Computed values

revPBE predicts that the (10-10) surface of Mg6SeTe5 [P-3m1] (3.6 Å film) (remark: doubtful: it includes the strain energy of another functional's geometry) has a surface formation energy of 0.41 J/m2. DFT (PBE) gives the (010) surface of Ru2PAs [Pmc21] (12.9 Å film) a surface formation energy of 1.86 J/m2. DFT (PBE) predicts that the (10-10) wurtzite CdS surface [P63mc, #186] (film 14.6 angstroms in thickness) has a surface formation energy of 0.32 J/m2. DFT (PBEsol) gives the (001) surface of CuP2 [P21/c] (13.9 Å film) (remark: doubtful: it includes the strain energy of another functional's geometry) a surface formation energy of 1.31 J/m2. rev-vdW-DF2 gives the (010) orthorhombic cobalt nickel germanide CoNiGe2 surface [Pmc21, #26] (film 17.9 angstroms in thickness) (remark: doubtful: it includes the strain energy of another functional's geometry) a surface formation energy of 2.02 J/m2. DFT (PBEsol) gives the (010) orthorhombic Pb2 Se1 Te1 surface [Pmc21, #26] (film 22.6 angstroms in thickness) a surface formation energy of 0.26 J/m2. DFT (PBE) predicts that the (001) tetragonal Co-Al compound CoAl2 surface [I4/mmm, #139] (film 12.4 angstroms in thickness) has a surface formation energy of 1.66 J/m2. MACE-MPA-0 (machine-learned potential) gives the (010) orthorhombic tantalum oxide Ta2O5 surface [Pmmn, #59] (film 6.5 angstroms in thickness) a surface formation energy of 0.70 J/m2. PET-OMat-S (machine-learned potential) predicts that the (110) cubic Na3Bi surface (film 5.4 angstroms in thickness) has a surface formation energy of 0.25 J/m2. MACE-MPA-0 (machine-learned potential) gives the (100) tetragonal lithium cobalt arsenide LiCoAs surface [P4/nmm, #129] (film 9.4 angstroms in thickness) a surface formation energy of 1.06 J/m2. r2SCAN meta-GGA predicts that the (110) surface of NaNO2 [Imm2] (15.2 Å film) has a surface formation energy of 0.17 J/m2. DFT (PBE) gives the (100) monoclinic Co1 Ge1 Ru1 Si1 surface [P21, #4] (film 4.6 angstroms in thickness) (remark: doubtful: it includes the strain energy of another functional's geometry) a surface formation energy of 1.51 J/m2. PET-MAD-S 1.6 (machine-learned potential) gives the (001) orthorhombic titanium selenide TiSe surface [Pnma, #62] (film 12.5 angstroms in thickness) a surface formation energy of 0.97 J/m2. DFT (PBE) gives the (001) orthorhombic LaTiO3 surface (film 11.0 angstroms in thickness) (remark: doubtful: it includes the strain energy of another functional's geometry) a surface formation energy of 1.12 J/m2. PET-OMat-S+D3(BJ) (machine-learned potential) gives the (010) orthorhombic Ge1 O8 Si3 surface [Immm, #71] (film 9.1 angstroms in thickness) a surface formation energy of 1.58 J/m2. DFT (PBE) predicts that the (110) surface of NbAs [I41md] (7.3 Å film) (remark: doubtful: it includes the strain energy of another functional's geometry) has a surface formation energy of 1.85 J/m2.